DFT results

Hf3Ti2MoN6 (space group Pm, No. 6) was studied in DFT-r2SCAN, where its shortest N–neighbor distance in the first coordination shell equals 2.016 Å and its maximum first-shell N–neighbour separation r_max equals 2.327 Å.
MgGeN2 (space group P3m1, No. 156) (biaxially strained by +1% in the (0001) plane, cell otherwise fixed) was studied in DFT-PBEsol (remark: doubtful), where its shortest N–neighbor distance in the first coordination shell equals 1.763 Å.